First-principles data

The reaction Ru(C6H6)(chd·H)* + H2 → RuH(C6H6)(chd·H)* + H* (with that H on an atom that held the fragment, and then RuC12H16 leaves to the gas) on amorphous SiO2 with 4.1 OH per nm², carrying the product of O-H* + Ru(C6H6)(chd) → O-Ru(C6H6)(chd·H)* (A = 1.45 nm², P = 10 Pa) was studied in transition-state theory on HSE06-D3(BJ)//r2SCAN+rVV10 (remark: not checked against measurements; a lower path may exist; one patch of a glass that a learned potential made; the precursor's own reaction is doubtful; the reference surface relaxed to a lower form; the slab has a lower form; with estimated vibrations), where its Arrhenius activation energy of the reaction from the adsorbed state (250 °C) equals 0.68 eV, its log10 of the rate constant of the reaction from the adsorbed state in s⁻¹ (250 °C) equals 5.5, its log10 of the reverse rate constant in s⁻¹ (250 °C) equals 5.2 and its log10 of the reaction probability per collision (250 °C) equals -8.0.
Within harmonic transition-state theory on r2SCAN+rVV10//rev-vdW-DF2, the reaction Al(CH3)3Cl* + NiCl* → Al(CH3)2Cl* + Ni(CH3)Cl* on the Al/Ni-terminated NiAl(110) surface (remark: the same calculation in rev-vdW-DF2 missed its lab check on barriers; the path may rise further; only an estimate, as no saddle converged) is found to have a log10 of the forward rate constant in s⁻¹ (200 °C, per site at unit coverages) of 9.7, a log10 of the forward rate constant in s⁻¹ (300 °C, per site at unit coverages) of 10.3, a log10 of the forward rate constant in s⁻¹ (400 °C, per site at unit coverages) of 10.7 and a log10 of the backward rate constant in s⁻¹ (300 °C, per site at unit coverages) of 1.0.
Within DFT (r2SCAN), O-site vacancy in a low-density amorphous InGaZnO4 model (4.75 g/cm³) (model 7 (168 atoms/cell), Fermi level at E_C, reservoir ½O2) (remark: a learned potential made the glass; not checked against measurements) is found to have a lowest formation energy plus long-range migration barrier (charge +2) of 3.97 eV.
The reaction Si-N + H2S → Si-SH + H-N of one molecule with one Si-N bond in amorphous hydrogenated silicon carbonitride (a-SiCN:H) containing 39 at.% hydrogen (Si36N22C28H54 model) (attack on Si with 2 N and 2 C neighbours at one 1.77 Å bond selected for a low-lying transition state, the departing N having 1 H and 2 Si neighbours at 116° and 118° to the bond) was studied in PBE0-D3(BJ) on r2SCAN+rVV10 geometries (remark: the glass is a bond-switching model; the highest of 2 saddles; the attacked bond doesn't fully break; a higher saddle may lie on the way), where its computed gap of the cell at Γ (at the transition state) equals 4.78 eV.
SiH2/Ni(111) was studied in RPBE//rev-vdW-DF2 (remark: the same calculation in rev-vdW-DF2 missed its lab check), where its formation energy (against SiH4(g) and H2(g)) equals -0.85 eV.
Within DFT (r2SCAN), GaN in P63mc (wurtzite structure, in shear on (11-22) along [11-2-3], other stresses relaxed) is found to have a distance between the Ga-N neighbours that the load stretches most (at 17.5% shear strain) of 1.997 Å, a distance between the Ga-N neighbours that the load stretches most (at 21% shear strain) of 2.005 Å, a distance between the Ga-N neighbours that the load stretches most (at 23.2% shear strain) of 2.010 Å, a distance between the Ga-N neighbours that the load stretches most (at 24.5% shear strain) of 2.011 Å, a distance between the Ga-N neighbours that the load stretches most (at 26.2% shear strain) of 2.012 Å and a distance between the Ga-N neighbours that the load stretches most (at 28% shear strain) of 2.008 Å.
Within r2SCAN+rVV10, a free-standing (011) film of 8 cation layers cut from monoclinic (P21/c) Hf0.5Zr0.5O2 (Hf and Zr in alternate planes, with 4 H2O taken up on each face per 38 Å² cell) (remark: not checked against measurements; some molecules are loosely bound and turn easily; sensitive to the arrangement of H; the k-mesh can miss a band edge) is found to have an ionisation energy (face with the higher vacuum level) of 5.34 eV, an ionisation energy (face with the lower vacuum level) of 5.28 eV, an electron affinity (face with the higher vacuum level) of 0.99 eV, an electron affinity (face with the lower vacuum level) of 0.94 eV and a computed band gap (counting any surface states) of 4.34 eV.
Within ωB97M-V//ωB97X-D3(BJ), the gas-phase dissociative electron attachment e⁻ + SiMe3(Me-amd) → SiMe3 + Me-amd⁻ (Me-amd: N,N'-dimethylacetamidinato) (remark: not checked against measurements) is found to have a thermochemical threshold energy at 0 K of 2.51 eV.